Cu2O(100) with 5.6 bridging OH per nm² (a model of copper's native oxide), carrying the product of Ru(cymene)(chd) → C16H21Ru* + H* (by C-H scission, and then H2O leaves to the gas, taking the surface's OH with it), H2 adsorbed, 1.43 nm² cell, gas at 10 Pa by transition-state theory on rev-vdW-DF2//r2SCAN+rVV10 (remark: not checked against measurements; the precursor's own reaction is doubtful) => log10 of the fractional coverage of physisorbed or chemisorbed intact molecules in equilibrium with the gas at 250 °C, not counting reactions -8.3
clean Ru(0001) surface, reaction Rh(acac)3 → C15H20O6Rh* + H* (by C-H scission; Rh(acac)3 = tris(acetylacetonato)rhodium) at a full inhibitor layer of (dimethylamino)trimethylsilane (bound by SiMe3(NMe2) → SiC5H14N* + ½ H2; 1.9 per nm²), less one molecule per cell,, 1.57 nm² cell, gas at 10 Pa by transition-state theory on r2SCAN+rVV10 (remark: not checked against measurements; a higher saddle may lie on the way; an unconfirmed saddle; with estimated vibrations) => Arrhenius activation energy of the reaction from the adsorbed state at 250 °C 0.23 eV, log₁₀ of the Arrhenius prefactor for the surface reaction starting from the adsorbed state, in s⁻¹, at 250 °C 13.1, common logarithm of the forward reaction rate coefficient (per second, from the adsorbed state) at 250 °C 10.9, decadic logarithm of the reverse reaction rate constant, k in s⁻¹, at 250 °C 6.4, log10 of the probability of reaction per gas-surface collision at 250 °C 0.0
amorphous HfO₂ with 6.7 OH per 100 Å² of surface, tricarbonyl(cycloheptatriene)molybdenum adsorbed, 1.19 nm² cell by r2SCAN+rVV10 (remark: one patch of a glass that a learned potential made) => shortest adsorbate–surface O–Hf distance (O of the adsorbate, Hf of the surface) 2.47 Å, shortest adsorbate–surface O–H distance (O of the adsorbate, H of the surface) 2.25 Å, q_Bader of the adsorbed molecule -0.01 e
amorphous Si3N4 with 4.3 NH2 and 4.3 NH per nm², carrying the product of N-H* + Ru(EtCp)(NC4H4) → N-Ru(EtCp)* + pyrrole, H2 adsorbed, 1.16 nm² cell, gas at 10 Pa by transition-state theory on r2SCAN+rVV10 (remark: not checked against measurements; one patch of a glass that a learned potential made; the precursor's own reaction is doubtful; the slab has a lower form) => log10 of the fractional coverage of physisorbed or chemisorbed intact molecules in equilibrium with the gas at 250 °C, not counting reactions -7.7
(NH₂ + H)/Si(100)-(2×1) (1 NH₂ and 1 H per dimer, all NH₂ on the same side of the row), reaction N-H* + MoO2Cl2 → N-MoOCl2(OH)* at a full inhibitor layer of butanethiol (bound by BuSH + NH2* → C4H9S* + NH3; 3.4 per nm²), less one molecule per cell,, 1.18 nm² cell, gas at 10 Pa by transition-state theory on optB88-vdW//r2SCAN+rVV10 (remark: not checked against measurements; with estimated vibrations) => common logarithm of the forward reaction rate coefficient (per second, from the adsorbed state) at 400 °C -3.4
4H-SiC(0001), with one OH on each top Si atom, reaction Mo(PhEt)2 → Mo(PhEt)* + PhEt (Mo(PhEt)2 = bis(ethylbenzene)molybdenum), 0.98 nm² cell, gas at 10 Pa by transition-state theory on r2SCAN+rVV10 (remark: this method missed its lab check on sticking probabilities; a lower path may exist; an electron probably moves on adsorption; crowded by its periodic images; on the hexagonally stacked one of this polytype's two terraces; the path was followed in a higher electronic state; the saddle covers only part of the step; the saddle may be that of another motion) => base-10 logarithm of the per-site net rate in s⁻¹ at 150 °C, assuming no competing reactions -18.9, base-10 logarithm of the per-site net rate in s⁻¹ at 250 °C, assuming no competing reactions -15.5, base-10 logarithm of the per-site net rate in s⁻¹ at 350 °C, assuming no competing reactions -13.1, base-10 logarithm of the per-site net rate in s⁻¹ at 450 °C, assuming no competing reactions -11.4
clean Cu(111) surface, reaction [C6H6N]* + Hf(MeCp)2Me(OMe) → Me* + [C6H6N]Hf(MeCp)2(OMe) (Hf(MeCp)2Me(OMe) = methoxo(methyl)bis(methylcyclopentadienyl)hafnium) at a full inhibitor layer of aniline (bound by aniline → C6H6N* + ½ H2; 5.4 per nm²), less one molecule per cell,, 1.48 nm² cell, gas at 10 Pa by transition-state theory on optB88-vdW//r2SCAN+rVV10 (remark: not checked against measurements; a surface atom is drawn up, over an unknown barrier; from a constrained structure, not a true saddle; the top may be a constrained point on the way into the layer; with estimated vibrations) => Arrhenius activation energy of the reaction from the adsorbed state at 250 °C 1.93 eV, common logarithm of the forward reaction rate coefficient (per second, from the adsorbed state) at 250 °C -7.0, decadic logarithm of the reverse reaction rate constant, k in s⁻¹, at 250 °C 4.5, log10 of the probability of reaction per gas-surface collision at 250 °C -18.8
bare TiN(100), reaction LaCp3 → C15H14La* + H* (by C-H scission, on the surface's metal atoms; LaCp3 = tris(cyclopentadienyl)lanthanum) at a full inhibitor layer of butanethiol (bound by BuSH → C4H9S* + ½ H2; 5.6 per nm²), less one molecule per cell,, 1.78 nm² cell by rev-vdW-DF2//r2SCAN+rVV10 (remark: not checked against measurements; from a constrained structure, not a true saddle; the inhibitors move aside, over an unknown barrier; the reference layer relaxed to a lower form) => apparent activation energy relative to the separated reactants 2.89 eV, energy barrier with respect to the adsorbed state 3.63 eV, transition-state energy difference between the inhibited and uninhibited surfaces (inhibited − uninhibited, each at its best site) 2.69 eV
clean W(110) surface, HfCl4 adsorbed on a full inhibitor layer of 1-octanethiol (bound by OctSH → C8H17S* + ½ H2; 6.1 per nm²), less one molecule per cell,, 1.48 nm² cell by optB88-vdW//r2SCAN+rVV10 (remark: not checked against measurements) => energy change on adsorption of the intact molecule (negative if bound) -0.42 eV
methylated amorphous SiO2 (a model of SiOCH), with 2.8 Si-CH3 and 1.4 OH per nm², carrying the product of O-H* + Ru(acac)2(CO)2 → O-Ru(acac)(CO)2* + Hacac, reaction Ru(acac)(CO)2* + H2 → RuH(CO)2* + Hacac, 1.45 nm² cell, gas at 10 Pa by transition-state theory on r2SCAN+rVV10 (remark: not checked against measurements; one patch of a glass that a learned potential made; the slab may have a lower form) => Arrhenius activation energy of the reaction from the adsorbed state at 250 °C 0.79 eV, log₁₀ of the Arrhenius prefactor for the surface reaction starting from the adsorbed state, in s⁻¹, at 250 °C 12.6, common logarithm of the forward reaction rate coefficient (per second, from the adsorbed state) at 250 °C 5.0, decadic logarithm of the reverse reaction rate constant, k in s⁻¹, at 250 °C 3.2, E_A (Arrhenius) for volatile product desorption at 250 °C 1.38 eV, log10 of the product desorption prefactor in s⁻¹ (250 °C) 18.0
amorphous Al₂O₃ with 7.2 OH per 100 Å² of surface, reaction O-[C8H11O2Si]* + MoO2Cl2 → O-MoO2Cl* + [C8H11O2Si]Cl at a full inhibitor layer of trimethoxy(phenyl)silane (bound by SiPh(OMe)3 + H* → SiC8H11O2* + CH4O; 1.8 per nm²), less one molecule per cell,, 1.11 nm² cell by ωB97M-V//r2SCAN+rVV10 (remark: not checked against measurements; one patch of a glass that a learned potential made; the slab has a lower form) => E(adsorbed products) − E(separated reactants) -0.60 eV
clean Mo(110) surface, reaction Si(OH)(OtBu)3 → Si(OtBu)3* + OH* (Si(OH)(OtBu)3 = tris(tert-butoxy)(hydroxy)silane) at a full inhibitor layer of butanethiol (bound by BuSH → C4H9S* + ½ H2; 5.9 per nm²), less one molecule per cell,, 1.54 nm² cell by r2SCAN+rVV10 (remark: not checked against measurements; a structure isn't fully relaxed; a surface atom is drawn up, over an unknown barrier; from a constrained structure, not a true saddle) => apparent activation energy relative to the separated reactants 6.91 eV, energy barrier with respect to the adsorbed state 7.68 eV, transition-state energy difference between the inhibited and uninhibited surfaces (inhibited − uninhibited, each at its best site) 8.81 eV
amorphous Ta2O5 with 4.7 OH per nm², carrying the product of O-H* + MoO2(acac)2 → O-MoO2(acac)* + Hacac, reaction MoO2(acac)* + H2 → MoHO(OH)(acac)*, 1.27 nm² cell, gas at 10 Pa by transition-state theory on r2SCAN+rVV10 (remark: not checked against measurements; one patch of a glass that a learned potential made; the precursor's own reaction is doubtful; the product can fall back, so it assumes a further step that takes 1 s; the reference surface relaxed to a lower form; the slab has a lower form; with estimated vibrations) => base-10 logarithm of the per-site net rate in s⁻¹ at 150 °C, assuming no competing reactions -20.6, base-10 logarithm of the per-site net rate in s⁻¹ at 250 °C, assuming no competing reactions -18.8, base-10 logarithm of the per-site net rate in s⁻¹ at 350 °C, assuming no competing reactions -17.6, base-10 logarithm of the per-site net rate in s⁻¹ at 450 °C, assuming no competing reactions -16.7
w-CoO(0001) with a bridging OH density of 5.7 × 10¹⁴ cm⁻² (Co native oxide model), reaction O-H* + Ru(PhEt)(Et-chd) → O-Ru(PhEt)(Et-chd·H)* (Ru(PhEt)(Et-chd) = (1-ethyl-1,4-cyclohexadiene)(ethylbenzene)ruthenium), 1.40 nm² cell by r2SCAN+rVV10 => interatomic distance across the newly formed H–C bond in the relaxed product 1.10 Å, interatomic distance across the newly formed Ru–O bond in the relaxed product 2.11 Å
bare Co(0001), reaction CoCp(CO)2 → C7H4CoO2* + H* (by C-H scission; CoCp(CO)2 = dicarbonyl(cyclopentadienyl)cobalt), 0.84 nm² cell by optB88-vdW//r2SCAN+rVV10 (remark: not checked against measurements; other bonds change too) => reaction energy to the adsorbed products relative to the separated reactants (annealed surface) -1.82 eV